β1-Cu3Al (Fm-3m), Cr substituting for Cu (next to 4 Al and 4 Cu), 1 in 24 / AM05 (remark: doubtful: it includes the strain energy of another functional's geometry) / substitution energy: 1.29 eV
tetragonal AGS, point defect Au(Ag), 1/8 substitution / HSE06 hybrid DFT (remark: doubtful: it includes the strain energy of another functional's geometry) / substitution energy: 0.75 eV
calcium titanate-type magnesium aluminum oxide, point defect Ni(Mg), 1/6 substitution / HSE06 hybrid DFT / substitution energy: 3.06 eV
ordered Zr0.5Ti0.5Se2 (No. 10), point defect Bi(Ti), 1/4 substitution / vdW-DF2 (remark: doubtful: it includes the strain energy of another functional's geometry) / substitution energy: 2.98 eV
RuRh2Co2Al5 (No. 8), point defect Cd(Al) (next to 6 Al, 3 Co, 4 Rh and 1 Ru), 1/15 substitution / r2SCAN meta-GGA / substitution energy: 2.70 eV
SrAu2In (No. 166), point defect Sn(In), 1/8 substitution / PET-MAD-S 1.6 (machine-learned potential) / substitution energy: 0.16 eV
wolframite-type scandium orthotantalate, point defect Br(O) (next to 2 Sc and 1 Ta), 1/16 substitution / MACE-MPA-0 (machine-learned potential) / substitution energy: 5.10 eV
W3Rh5 (No. 38), point defect Nb(W) (site 1 of 3), 1/12 substitution / DFT (PBEsol) / substitution energy: -0.70 eV